First-principles data

1. bare (110) face of RuAl, surface Ru atom (bonded to H, 6 Al and 4 Ru, and to Si of the adsorbate; 0.1 Å above the adsorbate-free surface's top heavy atom; one of 2 alike) beside reacted SiH2(NMe2)2 (split into C4H12N2Si (on Al and Ru) and 2 × H (on Ru)), coverage = 1.00/nm2: PBEsol ΔSCF on r2SCAN+rVV10 geometries (remark: its lab check passed, but had no case like this; other products may be lower) Ru 3d5/2 relative binding energy (substrate line set to zero) 0.20 eV